DFT results

CCSD(T)//ωB97X-D3(BJ) gives the gas-phase ion-pair formation e⁻ + Se(NH2)(NEtMe) → Se(NH2)⁻ + NEtMe⁺ (rearranged) + e⁻ (remark: not checked against measurements) a thermochemical threshold at 0 K of 5.83 eV.
HSE06-D3(BJ)//r2SCAN+rVV10 predicts that the etch step (*Ge)2(*GeH)GeF + HF(g) → (*Ge)(*GeH)GeF2 + *GeH (HF breaking the Ge-Ge back bond) on (2×1)-reconstructed Ge(100) surface with each dimer atom capped by a single H (computational cell spanning 1.28 nm² in the surface plane) (remark: r2SCAN+rVV10 missed its lab check on barriers) has an activation energy Ea with respect to the adsorbed reactant state of 1.87 eV, a TS energy relative to isolated reactants of 1.38 eV and a backward barrier of 1.18 eV.
transition-state theory on r2SCAN+rVV10 predicts that the reaction Si-O + HCl → Si-Cl + H-O of one molecule with one Si-O bond in fluorosilicate glass (SiOF) with 7% F (modelled as Si36F8O68) (at one 1.6 Å bond picked as typical, with the attacked Si bonded to 3 O and 1 F, and the leaving O to 2 Si at an angle of 136° to the bond) (remark: not checked against measurements; the glass is a bond-switching model; the highest of 2 saddles; no tunnelling or back reaction) has a log10 of the pre-exponential factor in s⁻¹ at 25 °C, including the zero-point contribution of 12.6, an intrinsic rate constant at 400 °C with the molecule in place at the bond (log10 of the value in s⁻¹) of 6.7, a log10(r/s⁻¹) for the per-bond rate r at 400 °C and an equilibrium gas pressure of 1 bar of -7.6, a log10 of the pre-exponential factor in s⁻¹ at 400 °C, including the zero-point contribution of 12.6, an intrinsic rate constant at 900 °C with the molecule in place at the bond (log10 of the value in s⁻¹) of 9.2 and a log10(r/s⁻¹) for the per-bond rate r at 900 °C and an equilibrium gas pressure of 1 bar of -2.2.
ωB97M-V//ωB97X-D3(BJ) gives gaseous MnBr(CO)4 (name: bromotetracarbonylmanganese) a ΔE for cation relaxation from the neutral equilibrium structure of -1.34 eV and a negative-ion energy change on relaxing from the neutral's geometry of -0.28 eV.
r2SCAN-D4//ωB97X-D3(BJ) predicts that gaseous IrBr4⁺ (singlet, cation of: iridium tetrabromide) has an electronic energy difference (triplet minus singlet) of 0.46 eV.
harmonic transition-state theory on RPBE//rev-vdW-DF2 gives the elementary step CH3CC* → CH2CC* + H* on β-Mo2N(001) (Mo/N termination) a log10 k_fwd (s⁻¹) at 200 °C of 6.9, a log10 k_fwd (s⁻¹) at 300 °C of 7.8 and a log10 k_fwd (s⁻¹) at 400 °C of 8.4.
optB88-vdW//rev-vdW-DF2 gives Ti(NH2)Br4(a) → TiBr4(a) + NH2(a), TiN(100), N/Ti termination (remark: the same calculation in rev-vdW-DF2 missed its lab check) a forward activation barrier from the adsorbed reactant of 1.09 eV.
PBEsol on r2SCAN+rVV10 geometries predicts that a free-standing (001) film of 6 cation layers cut from polar orthorhombic (Pca21) HfO2 (polar axis c, with 2 × (O added as a peroxide) on each face per 26 Å² cell, faces named by its polarization as cut) (remark: not checked against measurements) has a ΔE_bulk of the parent phase relative to the m-phase (P21/c) of 60.0 meV per cation.
rev-vdW-DF2 with spin-orbit coupling gives a 5-layer stack of WSe2 in AbA BaB CbC BaB AbA stacking (registry given bottom first, anions in caps) (remark: not checked against measurements) a vacuum-aligned CBM at fractional position 0.56 along Γ→K (top-side vacuum reference) of -4.139 eV, a fraction of the CBM state localized on layer 1 from the bottom of 5 %, a fraction of the CBM state localized on layer 2 from the bottom of 24 %, a fraction of the CBM state localized on layer 3 from the bottom of 43 %, a fraction of the CBM state localized on layer 4 from the bottom of 24 % and a fraction of the CBM state localized on layer 5 from the bottom of 5 %.
PW6B95-D3(BJ)//ωB97X-D3(BJ) gives an intermediate of the gas-phase ligand exchange Mo(CH2CHCH2)Cp(CO)2 + AlCl3 → Mo(CH2CHCH2)Cl(CO)2 + AlCpCl2 (2S+1 = 1, both reactant-side and product-side bonds present) (remark: not checked against measurements) a 298 K enthalpy referenced to the isolated reactants of -7.9 kJ/mol.
ωB97M-V/SMD//B3LYP-D4 with 12 explicit outer waters plus a DLPNO-CCSD(T) correction found without them gives the aqueous equilibrium [Cu(H2O)4]⁺ + NH2OH ⇌ [Cu(NH2OH)(H2O)3]⁺ + H2O (ligand, in any protonation state: hydroxylamine) (remark: the same calculation in ωB97M-V/SMD missed its lab check; the method's mean absolute error on like measurements is 2.3 log units) a base-10 logarithm of the binding constant K at 25 °C of 6.9.
ωB97M-V//ωB97X-D3(BJ) predicts that gaseous Mg(thd) (name: (2,2,6,6-tetramethyl-3,5-heptanedionato)magnesium) has a ΔE for cation relaxation from the neutral equilibrium structure of -0.33 eV and a negative-ion energy change on relaxing from the neutral's geometry of -0.16 eV.
r2SCAN+rVV10 predicts that layered hexagonal (held flat) AlN with Sc on 33.3% of the cation sites (clamped to the wurtzite phase's (0001) plane at +3% biaxial strain, one quasi-random Al32Sc16N48 cell) has an effective coordination number of Al of 4.2, an average length of bonds to Al of 1.937 Å, an effective coordination number of Sc of 4.7, an average length of bonds to Sc of 2.086 Å, an effective coordination number of N of 4.3 and an average length of bonds to N of 1.979 Å.
r²SCAN predicts that an O atom (bonded to 2 In and 2 Zn at 1.99 to 2.19 Å) in non-crystalline In–Ga–Zn oxide with [In]:[Ga]:[Zn] = 5:1:6 (pristine, quenched model 3) (remark: such values missed their lab check; a learned potential made the glass; the sign means little, as η is near 1) has a C_Q (e²qQ/h) of ¹⁷O of 3.27 MHz and a quadrupolar asymmetry of 0.94.
scalar-relativistic r2SCAN predicts that an isolated neutral Ne–I atom pair (lowest-energy electronic solution found) has an energy of the HOMO with the atoms 0.5 Å apart of -2.36 eV, an energy of the HOMO with the atoms 0.6 Å apart of -3.17 eV, an energy of the HOMO with the atoms 0.7 Å apart of -3.87 eV, an energy of the HOMO with the atoms 0.8 Å apart of -4.04 eV, an energy of the HOMO with the atoms 0.9 Å apart of -3.93 eV and an energy of the HOMO with the atoms 1 Å apart of -3.89 eV.
r2SCAN+rVV10//PBE0-D3(BJ) predicts that the gas-phase reaction MoOCl4 → MoCl4 + O (remark: not checked against measurements) has a ΔH_rxn at 298 K of 491.7 kJ/mol.
RPBE ΔSCF on r2SCAN+rVV10 geometries gives a Cl atom (bonded to 3 Cu of the surface) of reacted SiCl2 (split into ClSi (on Cu) and Cl (on Cu)) on uncovered (111) face of copper (coverage = 1.14/nm2) (remark: not checked against measurements; other products may be lower) a Cl 2p3/2 CLS vs. Si-bonded Cl in gas-phase SiCl2 (WF of the adsorbate-free surface added) of -3.05 eV.
HSE06 ΔSCF on r2SCAN geometries gives the O atom (of those within 4 Å) whose 1s level changes most at an O vacancy holding one H (charge +1) in amorphous In-Ga-Zn oxide (In:Ga:Zn = 1:2:1) (remark: not checked against measurements; a learned potential made the glass; without the cell's charged background, about 0.2 eV higher per unit of positive charge; some sites include a lasting rearrangement of the glass) a mean shift in O 1s core-electron binding energy (ΔCEBE) across 12 sites, measured from the oxygen average in the defect-free film of 0.20 eV, an O 1s core-level shift (CLS) from the mean O 1s BE of the defect-free film, minimum across 12 sites of -0.15 eV and an O 1s BE shift vs. the defect-free film's O mean (highest of 12 sites) of 0.96 eV.
RPBE predicts that the fcc Cu(111) / D019 Al3Y(0001) junction (listed from the bottom up, matched at 19:3 surface cells, strained by up to 0.5%, each crystal's close-packed rows turned from the last one's by 7°) (remark: the same calculation in r2SCAN missed its lab check; an idealized interface) has a Wad of the Cu/Al3Y interface with Cu below of 2.01 J/m2.
PBEsol on rescaled r2SCAN geometries predicts that the B_i defect in RhSi (Pnma) (most stable configuration, B chemical potential from B2H6 (reactant) and H2 (product)) (remark: not checked against measurements) has a dissolution energy neglecting zero-point vibrations of 1.45 eV and a zero-point-corrected dissolution energy (zero-point term from r²SCAN) of 1.10 eV.
r²SCAN gives an In atom (bonded to 4 O; 3.44 Å from the defect) at an O vacancy holding one H (charge -1; as H on metal; the missing O was bonded to 3 In and 1 Zn; nearest metals Zn at 1.8 Å, In at 2.2 Å, In at 2.7 Å, In at 2.8 Å and In at 3.4 Å) in non-crystalline In–Ga–Zn oxide with [In]:[Ga]:[Zn] = 2:1:1 (remark: not checked against measurements; a learned potential made the glass; it may ionize in a larger cell; metals trap two of the electrons, and in HSE06 such forms are almost never as stable as charge +1; without the cell's charged background, about 0.2 eV higher per unit of positive charge; with the core hole its sign may differ) an initial-state In 1s core-level binding energy shift relative to the In average in the defect-free film of 0.73 eV and an In 1s binding energy shift in the initial-state approximation, relative to the same atom without the defect of 0.28 eV.
r2SCAN on HSE06 geometries predicts that the C_Si defect in alpha-quartz O2Si (charge +1, spin 1/2, about C1 symmetry, nucleus: Si with 4 O at 1.60 to 1.66 Å, 1.66 Å from the atom with the most spin) (remark: the isotropic part lacks core polarization) has an isotropic hyperfine interaction with the ²⁹Si nucleus of 40.8 MHz and a ²⁹Si anisotropic HFCC A_aniso (A∥ = A_iso + 2A_aniso) of -0.77 MHz.
PBE0-D3(BJ)/SMD//B3LYP-D4 predicts that Zr–O bond cleavage in Zr(OH)3-OZr(OH)3 (a cluster model of ZrO2) by H2O2 in aqueous solution with the reagent's O–O bond left intact (3 additional explicit water molecules, 1 M etchant, pathway in which the metal first binds the incoming group) (remark: this method missed its lab check; the change with temperature is unreliable; the metal has fewer neighbors than in many solids, so may react far more easily than its film; the metal may hold too few waters; ωB97M-V's barriers on metals are below measured ones; forms with a further bridge, which can be much lower, were left out) has a log10 of the per-bond transition state theory rate in s⁻¹ at 80 °C in 1 M etchant of 3.7.
r2SCAN+rVV10//rev-vdW-DF2 gives H* on Rh(111) with 6.0 pre-adsorbed Cl* per nm² (1.01 nm² of surface per periodic cell) (remark: the same calculation in rev-vdW-DF2 missed its lab check on clean surfaces; the slab's lower magnetic state isn't used) a ΔEf (vs. H2(g)) of -0.45 eV and a change in adsorption energy relative to the clean surface (positive = weaker binding) of 0.19 eV.
RPBE//rev-vdW-DF2 predicts that the elementary step *H2O + *O → 2 *OH over Ir(111) (remark: not checked against measurements) has a ΔE of reaction with adsorbates at infinite separation of 0.58 eV.
optB88-vdW//r2SCAN+rVV10 gives bis(cyclopentadienyl)ruthenium adsorbed on OH-terminated amorphous Ta2O5 (4.7 OH nm⁻²) (cell footprint 1.27 nm²) (remark: not checked against measurements; one patch of a glass that a learned potential made; the slab has a lower form) a molecular E_ads, negative for exothermic adsorption of -1.21 eV.
rev-vdW-DF2//r2SCAN+rVV10 predicts that the reaction HCl(g) → Cl(surface) + 1/2 H2(g) on Cl-covered InP(110) at a coverage of 5.4 Cl atoms/nm², starting from the clean surface (simulation cell with a 1.47 nm² cross-section parallel to the surface) (remark: r2SCAN+rVV10 missed its lab check on metals; a rebuilt layer, which a real surface needn't reach) has a mean energy of reaction for building up this coverage from zero of -0.94 eV.
LDA gives Ba-alloyed SrTiO3 perovskite with 3 Ba on the Sr sublattice per 4 formula units (lowest arrangement found, (111) film at +2% biaxial strain, space group Pm, pseudocubic axes a ≤ b ≤ c, single domain at 0 K and fixed strain) (remark: the same calculation in r2SCAN+rVV10 missed its lab check; for one orientation of the dopants; the cell is polar, so this may be a frozen ferroelectric's response; omits the quantum motion that keeps real SrTiO3 non-polar) a smallest eigenvalue of the static dielectric tensor of 38.4, an intermediate principal static dielectric constant of 62.0 and a maximum principal static relative permittivity of 92.1.
r2SCAN with a full core hole predicts that an O atom (neighbours Ga at 1.83 Å (which has 4 O), In at 2.13 Å (5 O), In at 2.13 Å (5 O)) in amorphous InGaZnO4 of low density (5.53 g/cm³) (defect-free, quenched sample 4, 1 eV broadening, energy scale calibrated to ZnO's measured peak) (remark: not checked against measurements; a learned potential made the glass) has an O K-edge XAS peak cross-section (1st of 3 peaks) of 1.09 Mb, an O K-edge absorption cross section at the 2nd of 3 peaks of 0.95 Mb and an absolute height of the 3rd of 3 oxygen K-edge absorption peaks of 0.38 Mb.
HSE06 at r2SCAN's lattice gives the (F_O–B_Si) defect complex in hafnon (HfO4Si) (charge 0, Cs symmetry, local vibrational mode: the 3rd highest of 3, in a phonon gap) (remark: its lab check passed, but had no case like this) a harm. freq. of 728 1/cm.
B3LYP-D4/C-PCM gives the aqueous cleavage of the Sn-O bond of Sn(CH3)(OH)2-OSn(OH)2CH3 (a cluster model of a tin-oxo resist) by acid hydrolysis with H3O⁺ (3 further explicit waters, etchant at 1 mol/L, hydrolysis) (remark: this method missed its lab check; rough, as its top isn't a saddle; the metal has fewer neighbors than in many solids, so may react far more easily than its film; the metal may hold too few waters; ωB97M-V's barriers on metals are below measured ones; forms with a further bridge, which can be much lower, were left out) a free energy rise between the two structures that determine the ωB97M-V barrier (25 °C) of 21.4 kJ/mol.
r2SCAN-D4//ωB97X-D3(BJ) gives the gas-phase dissociative electron attachment e⁻ + Zr(NCO)(OMe)3 → Zr(OMe)3 + NCO⁻ (remark: not checked against measurements) a thermochemical threshold at 0 K of 1.75 eV.